formula & space group & functional & formation enthalpy [eV per atom] & observed \\
\hline
LiBiO3 & R-3 & r2SCAN & -1.29 & - \\
YMn2Si2 & I4/mmm & r2SCAN & -0.63 & - \\
ordered Zr0.5Ti0.5O & #157 & r2SCAN & -2.82 & - \\
LaPd & Fm-3m & PBE & -0.74 & LaPd (Cmcm): formation enthalpy = -150 kJ/mol, or -0.79 eV/atom (298 K, high temperature calorimetry) \\